Simulation summary

Compound	Space group	Case	Functional	Remark	Result
Ga2Al5As5Bi2	R3m	-	vdW-DF-cx	-	density of states within about 0.4 eV of the Fermi level 0.088 states/eV per atom
Sn2Ge2PAs3	C2	-	PET-OMAD-S (machine-learned potential)	without LO-TO splitting	top optical phonon 338 cm⁻¹
CaSr3S4	Cmmm	-	PET-OMat-S+D3(BJ) (machine-learned potential)	without LO-TO splitting	top optical phonon 262 cm⁻¹
Al5P4As	I-4	-	DFT-PBEsol	without LO-TO splitting	top optical phonon 431 cm⁻¹
ZrRu4Si3	P4/mmm	with the lattice vectors of ZrRu4Al3	DFT (LDA)	-	density of states within about 0.2 eV of the Fermi level 0.216 states/eV per atom
KNaTe	P-62m	-	DFT-PBEsol	-	energy of formation -0.97 eV per atom
PbMgSSe	C2/m	-	hybrid DFT (HSE06)	-	computed smallest direct gap 1.623 eV
Sb2O2Se	I4/mmm	-	DFT (r2SCAN)	-	volume 16.9 Å³ per atom